crystal & system & theory & remark & net Rh GPC at 300 °C [atoms/nm²] & net Rh GPC at 400 °C [atoms/nm²] \\
\hline
Rh(111) surface under thermal ALD of Rh with [RhCl(CO)₂]2, NH₃ and H₂ supplied in turn & doses: 10 Pa for 2 s then 100 Pa for 10 s then 100 Pa for 10 s, with 5 s purges & a mean-field microkinetic model on optB88-vdW//rev-vdW-DF2 (worse than guessing on published processes) & this model missed its lab check; the model has no sink for the precursor's carbon, so any that stays limits growth; unlimited, CVD-like growth from an endless supply of gas & 10 & 200 \\